Calculated properties

| compound | case | functional | remark | transition level above valence band of monolayer MoS2 (+3/+1) [eV] |
|---|---|---|---|---|
| O vacancy with 2 N in place of 2 O beside it near the interface of amorphous Al2O3 on monolayer MoS2 | 1.5 Å into the amorphous Al2O3 from interface 1 | TASK | one site in one model; includes a wider rearrangement of the stack; its depth differs with its charge; the same calculation in HSE06 missed its lab check | 0.33 |